Calculated properties

One NO molecule in SiO2 (amorphous, low density) (at one cell's lowest site, centred 3.17 Å from the nearest atom of the undisturbed glass, closest contact N to O 2.97 Å) was studied in r2SCAN+rVV10 (remark: not checked against measurements; the glass is a bond-switching model; the search can miss sites where the gas takes an electron or reacts), where its solution energy (relative to the free gas, negative if bound) equals -0.29 eV and its E_sol(with ZPE) − E_sol(without ZPE) equals 0.02 eV.
Cd_i in amorphous Si3N4 (charge +1, Fermi level at mid-gap, mean over cells' lowest sites) was studied in HSE06 on r2SCAN geometries (remark: not checked against measurements; a learned potential made the glass; the guest binds to a flaw of the glass in some cells; charge or spin leaves the guest in some cells), where its solution energy relative to a free Cd atom equals 0.99 eV.
Ca on Ta's site in Ta4N3 [I4/mmm] (vacancy-ordered rock-salt structure, the lowest of the inequivalent sites) was studied in optB86b-vdW on r2SCAN geometries (remark: not checked against measurements), where its dissolution energy of Ca with elemental bulk Ca and Ta as reference states equals -0.16 eV.
I at a vacancy trap on the C sublattice of CTi [Fm-3m, #225] (I next to 6 Ti and 12 C, including the vacancy's formation, I taken from HI with release of H2, removed C referred to the pure element) was studied in r2SCAN (remark: not checked against measurements; the small cell strains the trapped impurity, raising its energy), where its heat of solution without zero-point correction equals 6.68 eV and its heat of solution with zero-point correction equals 6.72 eV.
Ca substituting for Si (Ca_Si) in NbSi2 [P6222, #180] was studied in optB86b-vdW on r2SCAN geometries (remark: not checked against measurements), where its dissolution energy of Ca with elemental bulk Ca and Si as reference states equals 3.01 eV.
Pd substituting for Zr (Pd_Zr) in NZr [Fm-3m, #225] was studied in r2SCAN (remark: not checked against measurements), where its dissolution energy of Pd with elemental bulk Pd and Zr as reference states equals 4.26 eV.
Within optB86b-vdW on r2SCAN geometries, Ir at an interstitial site (Ir_i) in N3Nb4 [I4/mmm, #139] (remark: not checked against measurements) is found to have a heat of solution of Ir from bulk iridium of 4.47 eV.
Manganese incorporated on the carbon sublattice in orthorhombic Mo2C [Pbcn] (chemical-potential range limited by precipitation of the pure elements or by vacancies forming spontaneously, without other compounds as competing phases) was studied in RPBE on r2SCAN geometries (remark: not checked against measurements), where its Mn impurity formation energy in the Mo-rich limit, referenced to bulk Mn equals 3.75 eV and its Mn impurity formation energy in the C-rich limit, referenced to bulk Mn equals 4.29 eV.
Within r2SCAN+rVV10 on r2SCAN geometries, interstitial Sc in amorphous BN with sp²-hybridized bonding (charge +3, Fermi level at mid-gap, mean over cells' lowest sites) (remark: not checked against measurements; the glass is a bond-switching model; the glass settled further in some cells) is found to have an incorporation energy with respect to bulk Sc of -0.19 eV and a solution energy relative to a free Sc atom of -4.38 eV.
Cr at an interstitial site (Cr_i) in Si2Ti [Cmcm, #63] was studied in PBEsol on r2SCAN geometries (remark: not checked against measurements), where its heat of solution of Cr from bulk chromium equals 1.99 eV.
One triplet O2 molecule in amorphous SiO_x network with stoichiometry x = 1.75 (represented by Si40O70) (at one cell's lowest site, centred 3.11 Å from the nearest atom of the undisturbed glass, closest contact O to O 3.08 Å) was studied in rev-vdW-DF2 on r2SCAN+rVV10 geometries (remark: not checked against measurements; the glass is a bond-switching model; the search can miss sites where the gas takes an electron or reacts), where its solution energy (relative to the free gas, negative if bound) equals -0.25 eV.
Br at a vacancy trap on the Al sublattice of AlTi [P4/mmm, #123] (Br next to 8 Ti and 4 Al, including the vacancy's formation, Br taken from HBr with release of H2, removed Al referred to the pure element) was studied in r2SCAN (remark: not checked against measurements; run without spin, though r2SCAN would give the crystal moments), where its heat of solution without zero-point correction equals 2.84 eV and its heat of solution with zero-point correction equals 2.83 eV.
an interstitial Ag atom in fluorinated silicate glass (SiOF) containing 7% F (charge -1, Fermi level at mid-gap, mean over cells' lowest sites) was studied in r2SCAN+rVV10 on r2SCAN geometries (remark: not checked against measurements; the glass is a bond-switching model), where its incorporation energy with respect to bulk Ag equals 4.68 eV and its solution energy relative to a free Ag atom equals 1.51 eV.
Within optB86b-vdW on r2SCAN geometries, vanadium at an interstitial site in AlCTi2 [P63/mmc, #194] (remark: not checked against measurements) is found to have a heat of solution of V from bulk vanadium of 2.19 eV.
Within r2SCAN+rVV10 on r2SCAN geometries, Ni_i in amorphous Al3O3N (charge 0, mean over cells' lowest sites) (remark: not checked against measurements; a learned potential made the glass) is found to have an incorporation energy with respect to bulk Ni of 2.04 eV and a solution energy relative to a free Ni atom of -2.81 eV.
Within r2SCAN, In_i in amorphous Zr2Al2O7 (charge 0, mean over cells' lowest sites) (remark: not checked against measurements; a learned potential made the glass; charge or spin leaves the guest in some cells) is found to have an incorporation energy with respect to bulk In of 2.71 eV and a solution energy relative to a free In atom of 0.31 eV.